DFT results

DFT (r2SCAN) predicts that the D024 ZrPd$_3$ (0001) surface [No. 194] (thickness t = 16.1 Å) has a specific surface energy of 1.78 J m-2.